Computed values

BaPdO₂ in Cmcm | r2SCAN, of the electrons alone, at long wavelengths | birefringence: 0.552 | refractive index: 2.260